Task: estimate the r²SCAN result for Cu<sub>2</sub>Al<sub>2</sub>Te<sub>3</sub>S [C2].
Answer: highest principal lattice thermal conductivity (LTC) at 300 K from an r2SCAN phonon BTE calculation 7.65 W/mK

Q: What does r²SCAN give for DyNi6Si4 [P-6m2]?
A: The intermediate principal plasma energy normalized to the largest is 0.75, the α<sub>sol</sub> (flat surface) is 46 %, the visible light transmittance of a film 10 nm thick is 28 %, the negative of the ratio of the real to the imaginary part of the permittivity at 633 nm is 0.00, the power reflection coefficient at 633 nm is 50 % and the 633 nm reflectivity contrast between light polarizations is 1 points.

Q: What does r²SCAN give for the Ca<sub>5</sub>Au<sub>2</sub>(312) surface [C2/c]?
A: The surface energy per unit area is 0.62 J/m².

Task: estimate the phonons at Γ and the response to a field (r2SCAN+rVV10) result for Zn2TeSe [R3m].
Answer: static dielectric constant ε<sub>s</sub> (AMSET input) 10.1 and effective polar optical phonon energy 28 meV

Q: What does r²SCAN give for the Pd<sub>2</sub>Ge(014) surface [Pnma]?
A: The workfunction is 4.64 eV.

Q: What does r²SCAN give for BaY<sub>2</sub>PdO<sub>5</sub> [P4/mbm]?
A: The lattice thermal conductivity along the a axis at 300 K from the Boltzmann transport equation with r2SCAN is 2.87 W/mK, the component of the lattice thermal conductivity tensor along b at 300 K (DFT-r2SCAN, BTE) is 2.87 W/mK, the lattice thermal conductivity along [001] at 300 K obtained by solving the BTE with r2SCAN force constants is 3.88 W/mK, the Λ at κ<sub>cum</sub>/κ<sub>L</sub> = 0.5 (r2SCAN phonon BTE, 300 K) is 9.2 nm, the direction-averaged phonon thermal conductivity of the isotopically pure crystal at 300 K from the Boltzmann transport equation with r2SCAN is 3.23 W/mK and the four-phonon scattering rate of heat-carrying phonons normalized to their total rate at 300 K (Boltzmann equation, r2SCAN functional) is 9.7 %.

Q: What does r²SCAN give for LiCoMnO<sub>4</sub> [Imma]?
A: The calculated band-gap energy is 1.34 eV.

Q: What does r²SCAN give for Dion–Jacobson RbLaTa<sub>2</sub>O<sub>7</sub>?
A: The E<sub>f</sub> is -3.21 eV atom⁻¹.

Task: estimate the PBEsol result for Ti<sub>2</sub>S [Pnnm].
Answer: E<sub>f</sub> -1.23 eV atom⁻¹

Q: What does linear response in PBEsol give for Rh3In2S2 [R-3m]?
A: The total EPC strength is 0.45.

Task: estimate the r2SCAN, from the optical spectrum result for PrNdSb<sub>4</sub> [C2/m].
Answer: intraband plasma frequency 3.89 eV

Q: What does Boltzmann equation in the hybrid HSE06 give for AgHg<sub>2</sub>AlS<sub>4</sub> [I-42m] (temperature: 300)?
A: The average κ<sub>L</sub> at 300 K (HSE06, BTE) is 0.847 W/mK, the κ<sub>L</sub> along the lowest-κ direction at 300 K (HSE06, BTE) is 0.75 W/mK, the κ<sub>L</sub>,max/κ<sub>L</sub>,min at 300 K (HSE06, BTE) is 1.20, the HSE06-BTE average phonon linewidth normalized by frequency at 300 K is 5.43 % and the HSE06 BTE fraction of phonon thermal conductivity arising from intermode tunneling at 300 K is 15.22 %.